Calculated properties

| compound | space group | case | functional | remark | result |
|---|---|---|---|---|---|
| BiSbTe3 | P2/m | Ti incorporated on the Bi sublattice, ordered phase of the alloy | r2SCAN+rVV10 with HSE06 band edges | this method missed its lab check | q_max (stable charge states) 1 e; lowest thermodynamically stable charge state 0.00 e |
| B1 magnesia | - | complex formed by Na incorporated on the Mg sublattice and Na incorporated on the Mg sublattice, ground-state configuration in each charge state | HSE06 hybrid DFT | the supercell may bias an open shell's anisotropy; not checked against measurements | formation energy relative to the unstrained crystal at -1.5% hydrostatic volume strain, charge -1, Fermi energy at the valence band edge 179 meV; formation energy relative to the unstrained crystal at +1.5% hydrostatic volume strain, charge -1, Fermi energy at the valence band edge -179 meV; formation energy relative to the unstrained crystal at -2% biaxial strain in the (001) plane, most stable orientation, defect charge -1, Fermi energy at the valence band edge 259 meV; formation energy relative to the unstrained crystal at +2% biaxial strain in the (001) plane, most stable orientation, defect charge -1, Fermi energy at the valence band edge -359 meV; ΔE_form (-1% strain, uniaxial stress ∥ [110], q = -1, EF at VBM, most stable orientation) 12 meV; ΔE_form (+1% strain, uniaxial stress ∥ [110], q = -1, EF at VBM, most stable orientation) -141 meV |
| fluorinated rutile SnO2(110), with 9.3 F per nm² | - | reaction Sn* + 4 F* + Zn(C2H5)2(g) → Sn vacancy + SnF3(C2H5)(g) + ZnF(C2H5)(g) at a top Sn atom (originally bonded to 5 O and 1 F), 1.29 nm² cell | RPBE//r2SCAN+rVV10 | r2SCAN+rVV10 missed its lab check on which materials etch; sensitive to the slab's thickness | overall reaction energy, normalised to the number of atoms removed 1.67 eV |
| hydroxylated monoclinic HfO2 (-111) with terminal and bridging OH densities of 2.3 and 2.3 nm⁻² respectively | - | reaction O-H* + ZrBr4 → O-ZrBr3* + HBr (first ligand exchange), periodic cell with a 1.31 nm² cross section | r2SCAN+rVV10 | not checked against measurements | reaction energy from separated reactants to separated products at the most favorable site found -1.80 eV |
| dissociation of adsorbed MoO2Cl2 into adsorbed MoO2Cl and Cl on Al-precovered Mo(110) (14.3 Al atoms per nm²) | - | simulation cell of 1.12 nm² in the surface plane | rev-vdW-DF2 | - | length of the breaking Mo-Cl bond in the transition state 2.72 Å; rigid-slab imaginary frequency at the first-order saddle point, given as a positive number 27 1/cm; net adsorbate charge at the transition state from Bader analysis -3.89 e; zero-point energy correction to the forward activation energy -0.01 eV |
| (100) surface of β-ZrF4 | - | reaction Zr* + 4 F* + 2 CF3COOH(g) → Zr vacancy + ZrF2(CF3COO)2(g) + 2 HF(g) at a top Zr atom (originally bonded to 6 F), lateral cell area of 1.54 nm² | rev-vdW-DF2//r2SCAN+rVV10 | r2SCAN+rVV10 missed its lab check on which materials etch | overall reaction energy, normalised to the number of atoms removed 3.13 eV |
| amorphous In-Ga-Zn-O (In:Ga:Zn = 10:1:1) | - | hydroxyl's O at interstitial H (charge +1) | r2SCAN with half a core hole | such values missed their lab check; a learned potential made the glass; some sites aren't minima in HSE06; some sites include a lasting rearrangement of the glass | O K-edge XAS onset shift versus the same atom in the defect-free cell, averaged over 6 sites with 2 In neighbours 2.04 eV; ΔE_onset at the O K absorption edge (same atom, with defect minus without), mean over the 7 sites with 2 In + 1 Zn coordination 2.32 eV; O K-edge XAS onset shift versus the same atom in the defect-free cell, averaged over 13 sites with 3 In neighbours 2.14 eV; site-averaged oxygen K-edge X-ray absorption centroid shift (28 sites, each referenced to the same atom without the defect) 1.51 eV; defect-induced shift of the O K-edge XAS centroid for the same atom (lowest of 28 sites) 1.16 eV; O K-edge XAS center-of-mass shift relative to the same atom with no defect (top of the range over 28 sites) 2.05 eV |
| zircon-type hafnium orthosilicate | - | vanadium incorporated on the Hf sublattice, charge -2, spin 3/2, about C2v symmetry, nucleus: V with 6 O at 2.12 to 2.22 Å, part of the defect and with the most spin | r2SCAN on HSE06 geometries | transition-metal guests' couplings missed their lab check; the orbital term is left out, and may be large | A_iso(⁵¹V) -130 MHz; axial anisotropy (A∥ − A_iso)/2 of the ⁵¹V hyperfine tensor -3.23 MHz |
| bixbyite yttria | - | yttrium–oxygen divacancy, charge -2, spin 1/2, on the Y site with 6 O at a mean 2.28 Å, about C1 symmetry, nucleus: O with 4 Y at 2.22 to 2.34 Å, 4.29 Å from the atom with the most spin | r2SCAN on HSE06 geometries | in a test radical the isotropic part was over 25% off the all-electron value | isotropic ¹⁷O hyperfine constant A_iso -12.6 MHz; anisotropic ¹⁷O hyperfine coupling constant b (A∥ = a + 2b) -2.84 MHz |
| alpha-aluminum oxide | - | complex formed by Mg incorporated on the Al sublattice and La incorporated on the Al sublattice, charge 0, spin 1/2, about C1 symmetry, nucleus: Mg with 6 O at 1.89 to 2.27 Å, part of the defect, 2.27 Å from the atom with the most spin | HSE06 hybrid DFT | - | site spin magnetisation (Voronoi-cell integration) -0.004 electrons; s-projected spin magnetization within the atom's PAW sphere -0.001 electrons; net p-electron spin within the atom's projector augmented-wave sphere -0.001 electrons |
| amorphous SiO_x (x = 1.5) in a supercell of composition Si44O66 | - | reaction Si-O + HCl → Si-Cl + H-O of one molecule with one Si-O bond, single site selected for low ETS, d(Si–O) = 1.66 Å, θ(Si–O–Si) = 121°, attacked Si bonded to 3 O + 1 Si, leaving O to 2 Si | rev-vdW-DF2 on r2SCAN+rVV10 geometries | not checked against measurements; the glass is a bond-switching model | initial-state energy (molecule next to the bond) referenced to the free gas and the bare glass -0.02 eV |
| NF3 on fluorinated anatase TiO2(101), 5.2 terminal + 5.2 bridging F per nm² | - | intact molecule, surface coverage 0.86 nm^-2 | r2SCAN+rVV10 | not checked against measurements | electronic adsorption energy ΔE_ads, exothermic negative -0.24 eV |
| solid Hf(C15H39N4Si3)(Me) (C15H39N4Si3 has SMILES C[Si](C)(C)[N-]CCN(CC[N-][Si](C)(C)C)CC[N-][Si](C)(C)C) | - | molecular crystal, space group Pbca, 8 formula units per primitive cell, hypothetical packing copied from the Zr analogue | rev-vdW-DF2 | this method missed its lab check on differences between like compounds; this functional's sublimation energies depend on the pseudopotentials | static sublimation energy without vibrational contributions 125.1 kJ/mol; sublimation enthalpy at 298 K from the static energy with a −2RT correction 120.2 kJ/mol; cohesive energy of the crystal relative to unrelaxed molecules 133.6 kJ/mol; intramolecular energy change on going from the crystal conformation to the relaxed gas-phase conformation -8.4 kJ/mol |
| Cl/Si(100)-(2×1) (1 ML, one Cl per dimer atom) | - | F atom (bonded to Si of the surface; 2.0 Å below the adsorbate-free surface's top heavy atom) of reacted SF4 (split into F2S (with no bond to the surface) and 2 × F (on Si)), adsorbate coverage of 0.85 per nm² | r2SCAN ΔSCF on r2SCAN+rVV10 geometries | its lab check passed, but had no case like this; other products may be lower | F 1s core-level binding energy (CLBE, from the surface's pre-adsorption vacuum level, aligned to one measured peak) 691.11 eV |
| cubic BN (F-43m) doped with Se on 3.12% of the N sites (2.7×10²¹ cm⁻³) | - | periodic dopants in charge state q = 0, undoped lattice parameters from r2SCAN, w/o SOC | r2SCAN meta-GGA | not checked against measurements | electron Fermi energy (EF − Ec) with the donors replaced by host atoms and their electrons compensated by jellium 0.743 eV |
| splitting of the silicon–hydrogen bond of Si(OSiH3)3–H (a cluster mimicking the native oxide film on silicon) by OH⁻ in water | - | with 3 extra explicit water molecules and 1 M etchant, via an associative route | ωB97M-V/SMD//B3LYP-D4 | this method missed its lab check; in ωB97M-V/SMD it lies below a neighboring minimum, so is no barrier from that side | Gibbs energy ΔG of transition state 3 (hydrogen transfer step) with respect to infinitely separated reactants at 25 °C 14.7 kJ/mol |
| Hf0.5Zr0.5O2 (orthorhombic) between TiN(111) contacts | - | O atom (bonded to 2 Hf at 2.03 to 2.05 Å and 1 Zr at 2.23 Å; 2.8 Å from the defect's centre; 4.2 Å into the orthorhombic Hf0.5Zr0.5O2 from the electrode's outer plane that the polarization points towards) at Al on Zr's site (2.8 Å into the orthorhombic Hf0.5Zr0.5O2 from the electrode's outer plane that the polarization points towards) in a stack | LAK ΔSCF on r2SCAN geometries | atoms' shifts narrowly missed their lab check; one small model of the interface; the stack's own moments are left out; the shift's zero is unsure by a few tenths of an eV | O 1s core-level binding energy shift, referenced to the mean line 3 to 5.5 Å from the metal in orthorhombic Hf0.5Zr0.5O2 without the defect -0.38 eV |
| aqueous-phase scission of the niobium–oxygen bond in NbO(OH)2-ONbO(OH)2 (a molecular model for Nb2O5) by H3PO4 | - | with 3 extra explicit water molecules and 1 M etchant, route where the new group first attaches to the metal | ωB97M-V/SMD//B3LYP-D4 | this method missed its lab check; the metal has fewer neighbors than in many solids, so may react far more easily than its film; the metal may hold too few waters; ωB97M-V's barriers on metals are below measured ones; forms with a further bridge, which can be much lower, were left out | gas-phase electronic term ΔE‡_gas of the Gibbs energy of activation at 25 °C -59.9 kJ/mol; implicit solvation contribution to the free energy barrier at 25 °C 104.0 kJ/mol; contribution of the zero-point energy change to the free energy of activation at 25 °C -7.3 kJ/mol; thermal enthalpy component of the free energy barrier at 25 °C -3.1 kJ/mol; −TΔ‡S (25 °C) 5.5 kJ/mol |
| indium gallium oxide (amorphous, 1 In per 1 Ga) | - | O atom (bonded to 2 In and 1 Ga; 3.59 Å from the defect) at an O vacancy (charge +2; the missing O was bonded to 1 In and 2 Ga; nearest metals Ga at 1.9 Å, Ga at 2.1 Å, In at 2.4 Å, In at 3.4 Å and In at 3.6 Å) | LAK on r2SCAN geometries | such values missed their lab check; a learned potential made the glass | ¹⁷O quadrupolar coupling constant C_Q 4.75 MHz |
| dicobalt hexacarbonyl tert-butylacetylene adsorbed on hydroxylated bixbyite In2O3(111), with 3.4 bridging OH per nm² | - | intact molecule, surface coverage 0.56 nm^-2 | r2SCAN+rVV10 | a bond of the surface opens | q_ads (Bader, net) -0.20 e; E_vac(after adsorption) − E_vac(before adsorption) 1.11 eV |
| bare GaN(10-10) | - | etch step *NH2 + *NH → *N + NH3(g) (NH3 forming from NH2 and a neighbouring NH; once the site has reacted with 3 HBr), 0.99 nm² cell | RPBE//r2SCAN+rVV10 | not checked against measurements; the initial surface may have a lower form | activation energy 2.94 eV; reverse barrier from the adsorbed products 0.60 eV |
| amorphous Al2O3 on amorphous InGaZn4O7 | - | O atom (bonded to 1 Al at 1.80 Å, 1 Ga at 1.90 Å and 2 Zn at 2.01 to 2.19 Å; 2.6 Å from the defect's centre; 0.4 Å into the amorphous Al2O3 from the interface) at an O vacancy with added N (charge +2; spin moment 1 μB; 0.6 Å into the amorphous InGaZn4O7 from the interface) in a stack | HSE06 ΔSCF | atoms' shifts narrowly missed their lab check; one small model of the interface; the mean of any spin-split line; includes a wider rearrangement of the stack | ΔBE (O 1s, same atom, with defect minus without) 0.16 eV |
| α-AlF3(01-12) at its sixfold site | - | reaction Al* + 3 F* + 2 HBr(g) → Al vacancy + AlFBr2(g) + 2 HF(g) at a top Al atom (originally bonded to 6 F), 1.92 nm² cell | rev-vdW-DF2//r2SCAN+rVV10 | r2SCAN+rVV10 missed its lab check on which materials etch | overall reaction energy, normalised to the number of atoms removed 5.30 eV |
| platinum dialuminide (PtAl2) | Fm-3m | Co incorporated on the Al sublattice, rich limits from the elemental reference phases or the onset of spontaneous vacancy formation, neglecting secondary compound phases | PBEsol on r2SCAN geometries | not checked against measurements | heat of solution of bulk cobalt at the Pt-rich limit 0.55 eV; heat of solution of bulk cobalt at the Al-rich limit 1.85 eV |
| first intermediate in the aqueous cleavage of the Si-Si bond of SiH(OH)-SiH2 in the ring SiH(OH)(SiH2)4 (a cluster model of amorphous silicon) by OH⁻ | - | 3 further explicit waters, etchant at 1 mol/L, associative path; at this point: adduct | B3LYP-D4/C-PCM | - | length of the Si–Si bond to the leaving group 2.355 Å |
| 2H-WS2 (P63/mmc) with Sb on 2.08% of the S sites (7.7×10²⁰ cm⁻³) | - | bulk layered crystal, periodic array of neutral dopants, at the undoped r2SCAN+rVV10 lattice, no spin-orbit coupling | HSE06 on r2SCAN+rVV10 geometries | this method missed its lab check | calculated band gap change of the undoped host at the same hole concentration in a jellium background -0.039 eV; optical mass m_opt with the acceptors replaced by host atoms and jellium at the same hole count 0.720 m_0; unscreened plasma energy of the undoped host at the same hole concentration with a jellium background 1.21 eV |
| indium gallium oxide (amorphous, 1 In per 2 Ga) | - | O atom (bonded to 1 In and 2 Ga at 1.84 to 2.17 Å), undefected host, quenched structure no. 4 | HSE06 on r2SCAN geometries | such values missed their lab check; a learned potential made the glass | ¹⁷O quadrupolar coupling constant C_Q 6.13 MHz |
| protonolysis reaction MoF5 + CH3CH(CH3)OH → Mo(CH3CH(CH3)O)F4 + HF in the gas phase | - | - | transition-state theory with Eckart tunneling on ωB97M-V//ωB97X-D3(BJ) | this method missed its lab check on rates; overstated, as the saddle lies below the reactants | log10 k at 100 °C (high-pressure limit, k in cm³ molecule⁻¹ s⁻¹) -12.1; log10 k at 200 °C (high-pressure limit, k in cm³ molecule⁻¹ s⁻¹) -12.9; log10 k at 300 °C (high-pressure limit, k in cm³ molecule⁻¹ s⁻¹) -13.3; log10 k at 400 °C (high-pressure limit, k in cm³ molecule⁻¹ s⁻¹) -13.6 |
| amorphous In-Ga-Zn-O (In:Ga:Zn = 5:1:6) | - | Zn atom (bonded to 4 O; 3.40 Å from the defect) at an O vacancy holding one H (charge -1; as H on metal; the missing O was bonded to 3 In and 1 Ga; nearest metals In at 2.2 Å, In at 2.6 Å, Ga at 2.7 Å, In at 2.8 Å and In at 3.3 Å) | r2SCAN meta-GGA | such values missed their lab check; a learned potential made the glass; it may ionize in a larger cell; metals trap two of the electrons, and in HSE06 such forms are almost never as stable as charge +1 | zinc-67 quadrupolar coupling C_Q -22.8 MHz; electric-field-gradient (EFG) asymmetry η 0.62 |
| organosilicate glass (SiCOH) with 25% of its bridges as Si-CH2-Si (Si32C16O48H32 model) | - | reaction Si-C + CH3OH → Si-OCH3 + H-C of one molecule with one Si-C bond, attack on Si bonded to 3 O and 1 C, cleaving one 1.84 Å bond to C that carries 2 H and 2 Si, at 106°, 111° and 117° to that bond, site chosen for low product energy | PBE0-D3(BJ) on r2SCAN+rVV10 geometries | the glass is a bond-switching model | calculated Γ-point band gap of the cell before the molecule is introduced 7.13 eV; calculated cell bandgap at the Γ point with the molecule adjacent, prior to reaction 7.03 eV; calculated electronic gap of the cell at k = 0 in the transition state (TS) 6.62 eV; calculated Γ–Γ gap of the periodic cell in the product configuration 7.03 eV |
| gallium(III) phosphide (GaP) | F-43m | substitutional C solute on the Ga site at a coherent (111) twin boundary, rotation-type twin, total supercell charge +1 | PBEsol on rescaled r2SCAN geometries (VASP) | not checked against measurements; uncertain by about 0.005 eV from the potential step across the fault | dopant segregation energy at the site closest to the fault plane, taken from the side of the polar fault with the lower dopant energy, negative values meaning segregation is favored 0.037 eV; minimum segregation energy over sites near the planar fault, for the side of the polar fault on which the defect has the lower energy, negative if bound to the fault -0.035 eV |
| gaseous HNO | - | name: nitroxyl | binary-encounter-Bethe (BEB) theory on G0W0 levels//ωB97X-D3(BJ) | not checked against measurements | electron energy at the ionization cross section maximum 94 eV |